Calculated properties

r2SCAN predicts that FeCo4 in I4/m has a calculated band gap of 0.00 eV. r2SCAN+D4 predicts that As₃Y₄ in I4̄3d, cubic has a calculated band gap of 0.00 eV.